DFT results

otherwise H-covered Si(001)-2×1, reaction AlCl3(g) → AlCl2* + Cl* (dissociative adsorption) at the two atoms of one dimer (bare Si and bare Si), 2.36 nm² cell; r²SCAN+rVV10 (remark: this method missed its lab check on barriers; the saddle may be that of another motion); activation barrier (from the adsorbed state): 0.19 eV; transition-state energy (relative to the separated reactants): -2.12 eV; reverse barrier: 0.01 eV
amorphous SiO2 with 4.1 OH per nm², reaction imidazole → N2C3H3* + H* (by N-H scission, opening one of the surface's Si-O bonds), 1.45 nm² cell; HSE06-D3(BJ)//r²SCAN+rVV10 (remark: r2SCAN+rVV10 missed its lab check on barriers; one patch of a glass that a learned potential made; the slab has a lower form); activation barrier (from the adsorbed state): 2.44 eV; transition-state energy (relative to the separated reactants): 1.08 eV